First-principles data

| Formula | Space group | Case | Theory | Result |
|---|---|---|---|---|
| GeS | F-43m, cubic | - | PBE | energy relative to the rocksalt structure 248.3 meV/atom |
| ordered Si0.5Ge0.5 | R-3m, rhombohedral | +1% biaxial strain in the (0001) plane | PBE | energy relative to the unstrained cell 2.415 meV/atom; mean in-plane stress, positive in tension 1.746 GPa |
| Cu2GaO4Sc | P-3m1, trigonal | - | SevenNet-l3i5 (machine-learned potential) | shear modulus (Hill average) 47.21 GPa; Young's modulus (Hill average) 127.8 GPa; elastic constant C11 191.4 GPa; elastic constant C12 82.43 GPa; elastic constant C13 106.7 GPa; elastic constant C33 432.1 GPa |
| In4Ga2NSb5 | P3m1 | - | vdW-DF-C09 | theoretical band gap 0.00 eV |